Compound, Case, Functional, d(C–I) of the breaking bond [Å], Breaking-bond C-I MBO, Distance between the Co and C atoms of the bond being made [Å], Forming-bond Co-C Mayer BO, Distance between the Co and I atoms of the bond being made [Å], Forming-bond Co-I Mayer BO
first-order saddle point along the gas-phase oxidative-addition pathway from CoH(PF3)3 + CH3CH2I to CoH(C2H5)I(PF3)3, S = 0 pathway, ωB97X-D3(BJ), 2.52, 0.59, 2.53, 0.32, 2.57, 0.62